| Crystal | Symmetry | Case | Theory | Result |
|---|---|---|---|---|
| SnGe | P3m1, No. 156 | -3.6% uniaxial strain along [0001], other dimensions held | PBE+rVV10L | calculated band gap 0.00 eV |
| MoTaS4 | - | 2D sheet | LDA | work function 6.21 eV |